Simulation summary

tetragonal intermetallic La3AgIn2 (space group P4/mmm)
functional: r²SCAN
states at the Fermi level: 0.69 per eV per atom

monoclinic RaFeF6 (radium iron fluoride) (space group C2/m)
functional: r2SCAN+U
calculated band gap: 0.47 eV

YGaAl (space group C2/m)
functional: r²SCAN
colour CIELAB (L*): 78
colour CIELAB (a*): -4
colour CIELAB (b*): -1
colour CIELAB (C*): 4

monoclinic C12H12Cl4N2O4 (space group C2/c)
functional: r2SCAN+rVV10
electron mass (at 3° from c): 7.3 m_e
electron mass (at 3° from the normal to the bc plane): 23 m_e
electron mass (along b): 32 m_e

tetragonal intermetallic HfTiRu2 (space group P4/mmm)
functional: r²SCAN
interband ε2 (0.5 eV): 15
interband ε2 (0.75 eV): 24
interband ε2 (1 eV): 21
interband ε2 (1.25 eV): 19
interband ε2 (1.5 eV): 20
interband ε2 (2 eV): 32

monoclinic Sr4GeN4 (space group C2/c)
functional: r²SCAN
elastic constant (C44): 40.0 GPa
elastic constant (C55): 44.2 GPa
elastic constant (C66): -0.1 GPa
elastic constant (C15): -15.8 GPa
elastic constant (C25): 2.1 GPa
elastic constant (C35): 16.8 GPa

orthorhombic Ce3NiGe2 (cerium nickel germanide) (space group Pnma)
functional: r²SCAN
site moments (Ni): -0.17 μB

cubic intermetallic ZrNi4Ru (space group F-43m)
functional: r²SCAN
states at the Fermi level: 1.32 per eV per atom

SrHfZr2N4 (space group R3m)
functional: r²SCAN
daylight through a 10 nm film: 85 %
width of hyperbolic range: 0.21 eV
mean interband ε2 from 800 to 2500 nm: 13

monoclinic La4As2PS (space group P2/m)
functional: r2SCAN+rVV10
field gradient Vzz (P): 0.45 ×10²¹ V/m²
field gradient's asymmetry (P): 0.77
field gradient Vzz (S): 0.61 ×10²¹ V/m²
field gradient's asymmetry (S): 0.66
quadrupole coupling size (S): 1.02 MHz
highest NQR line (S): 0.547 MHz

monoclinic Bi2AgSbTe4 (space group P2/m)
functional: r2SCAN+rVV10
colour CIELAB (L*): 89
colour CIELAB (a*): 0.00
colour CIELAB (b*): -2
colour CIELAB (C*): 2

trigonal intermetallic Y2Au4In3 (space group P-3m1)
functional: r²SCAN
states at the Fermi level: 0.37 per eV per atom